Calculated properties

[AsO(OH)3] in aqueous solution, tetrahedral geometry, singlet state; B3LYP-D4/C-PCM with no outer waters; r(As-oxo): 1.629 Å; As–OH distance: 1.750 Å